According to DFT (r2SCAN), Pt1 Sr1 Zn1 (Pnma) has a ρ_calc of 8.86 g/cc, a ΔE vs. competing phases of 6 meV atom⁻¹, an atomisation energy per atom of 3.75 eV atom⁻¹ and a density of states at the Fermi level of 0.30 per eV per atom.
At the DFT (r2SCAN) level, Cr1 Ge1 Li1 O4 (P4₁22) shows a ρ_calc of 4.71 g/cc, a ΔE vs. competing phases of -36 meV atom⁻¹ and an atomisation energy per atom of 5.11 eV atom⁻¹. When Cr1 Ge1 Li1 O4 (spinel, Fd-3m) is measured, the density is 4.72 g/cm³ (X-ray density).
At the DFT (r2SCAN) level, Ba1 Ge1 O6 Te1 (P-6c2) shows a ρ_calc of 5.46 g/cc, a ΔE vs. competing phases of -62 meV atom⁻¹ and an atomisation energy per atom of 4.76 eV atom⁻¹.
According to DFT (r2SCAN), Fe1 Ge2 Sc1 (Pbam) has a ρ_calc of 6.50 g/cc, a ΔE vs. competing phases of 9 meV atom⁻¹, an atomisation energy per atom of 4.59 eV atom⁻¹ and a density of states at the Fermi level of 0.44 per eV per atom.
At the DFT (r2SCAN) level, Sc2AlSi (Amm2) shows a ρ_calc of 3.07 g/cc, a ΔE vs. competing phases of 52 meV atom⁻¹ and a density of states at the Fermi level of 0.58 per eV per atom.
At the r2SCAN+rVV10 level, Al1 Ba1 Pd2 (Pmmn) shows a ρ_calc of 6.67 g/cc, a ΔE vs. competing phases of 2 meV atom⁻¹, an atomisation energy per atom of 4.46 eV atom⁻¹ and a density of states at the Fermi level of 0.33 per eV per atom.
At the DFT (r2SCAN) level, ZnAl4As4Se (R3m) shows a ρ_calc of 4.01 g/cc, a ΔE vs. competing phases of 4 meV atom⁻¹ and an atomisation energy per atom of 3.65 eV atom⁻¹.
According to r2SCAN+rVV10, Rb1 Tb1 Te3 Zn1 (Cmcm) has a ρ_calc of 5.66 g/cc and a ΔE vs. competing phases of -3 meV atom⁻¹.
According to DFT (r2SCAN), triclinic BiTaO₄ has a ρ_calc of 9.22 g/cc, a ΔE vs. competing phases of 8 meV atom⁻¹ and an atomisation energy per atom of 5.99 eV atom⁻¹. Experimentally, BiTaO4 (phase not stated) has a density of 9.149 g/cm³ (from XRD lattice parameters).
At the DFT (r2SCAN) level, Bi1 I2 La1 O2 (P4mm) shows a ρ_calc of 6.58 g/cc, a ΔE vs. competing phases of 20 meV atom⁻¹ and an atomisation energy per atom of 4.44 eV atom⁻¹.
According to DFT (r2SCAN), C2 Fe1 Y2 (C2/m) has a ρ_calc of 5.34 g/cc, a ΔE vs. competing phases of 28 meV atom⁻¹, an atomisation energy per atom of 5.97 eV atom⁻¹ and a density of states at the Fermi level of 0.46 per eV per atom.
According to DFT (r2SCAN), Li1 Ni2 Si1 (Fm-3m) has a ρ_calc of 6.13 g/cc, a ΔE vs. competing phases of -47 meV atom⁻¹, an atomisation energy per atom of 4.37 eV atom⁻¹ and a density of states at the Fermi level of 0.54 per eV per atom.
According to DFT (r2SCAN), Ca1 Ge1 Pt1 (Pnma) has a ρ_calc of 8.69 g/cc, a ΔE vs. competing phases of -19 meV atom⁻¹, an atomisation energy per atom of 4.86 eV atom⁻¹ and a density of states at the Fermi level of 0.41 per eV per atom.
According to DFT (r2SCAN), Os1 Zr4 (I4/m) has a ρ_calc of 8.84 g/cc, a ΔE vs. competing phases of 6 meV atom⁻¹, an atomisation energy per atom of 6.40 eV atom⁻¹ and a density of states at the Fermi level of 1.07 per eV per atom.
According to DFT (r2SCAN), C3 Ir1 N3 Sr3 (P6₃/m) has a ρ_calc of 4.78 g/cc, a ΔE vs. competing phases of -75 meV atom⁻¹ and an atomisation energy per atom of 5.75 eV atom⁻¹.
At the r2SCAN+rVV10 level, As2 Cs1 Te4 (P-1) shows a ρ_calc of 5.12 g/cc, a ΔE vs. competing phases of 77 meV atom⁻¹ and an atomisation energy per atom of 2.69 eV atom⁻¹.